TiO$_2$ (α-PbO$_2$ prototype, 8 f.u.) with 2 Sc-for-Ti and 2 Ta-for-Ti substitutions, lowest arrangement found, stress-free by r²SCAN+rVV10 (remark: this method missed its lab check; these methods wrongly put other TiO2 phases below rutile; the α-PbO2-type cell's phonons weren't tested) -> energy relative to rutile -69.4 meV per formula unit
(Sb, N)-codoped TiO$_2$ in the α-PbO$_2$ structure (1 Sb_Ti + 1 N_O in 8 f.u.), lowest arrangement found, stress-free by DFT-PBEsol (remark: the same calculation in r2SCAN+rVV10 missed its lab check; these methods wrongly put other TiO2 phases below rutile; the α-PbO2-type cell's phonons weren't tested) -> energy relative to rutile -14.8 meV per formula unit
anatase TiO2 with 2 Nd for Ti and 1 O vacancy in 12 formula units, lowest arrangement found, stress-free by HSE06 on r²SCAN+rVV10 geometries (remark: the same calculation in r2SCAN+rVV10 missed its lab check; the rutile cell is partly reconstructed; the rutile cell can't hold a distortion that may lower it; the anatase cell is partly reconstructed; these methods wrongly put other TiO2 phases below rutile) -> energy relative to rutile -115.6 meV per formula unit
anatase TiO2 with 1 Mg for Ti and 1 O vacancy in 16 formula units, lowest arrangement found, stress-free by HSE06 on r²SCAN+rVV10 geometries (remark: the same calculation in r2SCAN+rVV10 missed its lab check; these methods wrongly put other TiO2 phases below rutile) -> energy relative to rutile -77.2 meV per formula unit
anatase TiO2 with 1 La for Ti and 1 P for Ti in 8 formula units, lowest arrangement found, stress-free by r²SCAN+rVV10 (remark: this method missed its lab check; the rutile cell is partly reconstructed; the anatase cell is probably only metastable; the anatase cell is partly reconstructed; these methods wrongly put other TiO2 phases below rutile) -> energy relative to rutile -22.7 meV per formula unit
α-PbO2-type TiO2 with 1 In for Ti and 1 P for Ti in 8 formula units, lowest arrangement found, stress-free by DFT-PBEsol (remark: the same calculation in r2SCAN+rVV10 missed its lab check; these methods wrongly put other TiO2 phases below rutile; the α-PbO2-type cell's phonons weren't tested) -> energy relative to rutile -48.1 meV per formula unit
TiO$_2$ (α-PbO$_2$ prototype, 8 f.u.) with 1 Ga-for-Ti and 1 P-for-Ti substitutions, lowest arrangement found, stress-free by r²SCAN+rVV10 (remark: this method missed its lab check; the α-PbO2-type cell is partly reconstructed; these methods wrongly put other TiO2 phases below rutile; the α-PbO2-type cell's phonons weren't tested) -> energy relative to rutile -24.0 meV per formula unit
anatase-type TiO$_2$ with Ti-site co-doping by 1 Mg and 2 Ta per 8 formula units, lowest arrangement found, stress-free by r²SCAN+rVV10 (remark: this method missed its lab check; these methods wrongly put other TiO2 phases below rutile) -> energy relative to rutile 17.4 meV per formula unit
anatase TiO$_2$ with 1 Be_Ti + 1 Be_i per 16 f.u., lowest arrangement found, stress-free by HSE06 on r²SCAN+rVV10 geometries (remark: the same calculation in r2SCAN+rVV10 missed its lab check; the rutile cell is partly reconstructed; the rutile cell can't hold a distortion that may lower it; these methods wrongly put other TiO2 phases below rutile) -> energy relative to rutile 3.5 meV per formula unit
(Mg, F)-codoped TiO$_2$ in the α-PbO$_2$ structure (1 Mg_Ti + 2 F_O in 16 f.u.), lowest arrangement found, stress-free by HSE06 on r²SCAN+rVV10 geometries (remark: the same calculation in r2SCAN+rVV10 missed its lab check; these methods wrongly put other TiO2 phases below rutile; the α-PbO2-type cell's phonons weren't tested) -> energy relative to rutile 2.0 meV per formula unit
In-doped α-PbO$_2$-type TiO$_2$ (2 In_Ti + 1 V_O per 12 f.u.), lowest arrangement found, stress-free by HSE06 on r²SCAN+rVV10 geometries (remark: the same calculation in r2SCAN+rVV10 missed its lab check; the rutile cell can't hold a distortion that may lower it; these methods wrongly put other TiO2 phases below rutile; the α-PbO2-type cell's phonons weren't tested) -> energy relative to rutile -8.6 meV per formula unit
Bi-doped α-PbO$_2$-type TiO$_2$ (2 Bi_Ti + 1 V_O per 8 f.u.), lowest arrangement found, stress-free by DFT (LDA) (remark: the same calculation in r2SCAN+rVV10 missed its lab check; the α-PbO2-type cell is probably only metastable; the α-PbO2-type cell is partly reconstructed; these methods wrongly put other TiO2 phases below rutile; the α-PbO2-type cell's phonons weren't tested) -> energy relative to rutile -126.1 meV per formula unit